Calculated properties

When In2GeSe [I-42d] is calculated with r²SCAN+rVV10, the density is 5.42 g/cm^3, the energy above the convex hull of competing phases is 15 meV/atom and the cohesive energy E_c is 3.33 eV/atom.